Computed values

crystal & space group & case & method & surface energy [J/m²] \\
\hline
(10-10) ordered Sc0.5Al0.5N surface & R-3m, no. 166 & 4.4 Å thick film & PET-MAD-S 1.6 (machine-learned potential) & 3.00 \\